## Rh-Sn compound Rh7Sn3 in C2/m, No. 12, (11-2) surface plane
RPBE results
DFT-RPBE adsorption energy E_ad of molecularly adsorbed H2O: -0.12 eV

## Ti4In2ON in P-3m1, (10-10) surface
RPBE results
DFT-RPBE adsorption energy E_ad of molecularly adsorbed H2O: -0.48 eV

## δ-hafnium(III) nitride, (100) surface plane
RPBE results
DFT-RPBE adsorption energy E_ad of molecularly adsorbed H2O: -0.44 eV

## Y-Ag-Bi compound YAgBi2 in P4/nmm, No. 129, (001) surface plane
RPBE results
DFT-RPBE adsorption energy E_ad of molecularly adsorbed H2O: -0.60 eV

## zirconium niobium carbide (ZrNb3C4) in R-3m, No. 166, (01-18) surface plane
RPBE results
DFT-RPBE adsorption energy E_ad of molecularly adsorbed H2O: -0.37 eV

## titanium platinum silicide (TiPtSi) in Pnma, No. 62, (210) surface plane
RPBE results
DFT-RPBE adsorption energy E_ad of molecularly adsorbed H2O: -0.69 eV

## tungsten nickel boride (W3NiB3) in Cmcm, No. 63, (130) surface plane
RPBE results
DFT-RPBE adsorption energy E_ad of molecularly adsorbed H2O: -0.47 eV

## Mg-Pt-Cu compound Mg6Pt5Cu in P2/m, No. 10, (001) surface plane
RPBE results
DFT-RPBE adsorption energy E_ad of molecularly adsorbed H2O: -0.40 eV